DFT results

crystal & symmetry & case & functional & defect formation enthalpy ΔH_f [eV] \\
\hline
VCr₄Al intermetallic & F4̄3m & neutral vanadium on the Cr site, pure-element reservoirs, 24-atom supercell & GGA-PBEsol & 0.06 \\